Calculated properties

PBEsol ΔSCF on r2SCAN+rVV10 geometries run on clean Ir(111), surface Ir atom (bonded to 9 Ir, and to C of the adsorbate; 0.2 Å above the adsorbate-free surface's top heavy atom; one of 2 alike) beside intact adsorbed benzotriazole, coverage 0.98 per nm² (remark: its lab check passed, but had no case like this) finished: E_B(Ir 4f7/2) (E_F = 0, calibrated to one experimental line) = 60.42 eV, E_B(Ir 4f7/2) − E_B(substrate Ir 4f7/2) = -0.39 eV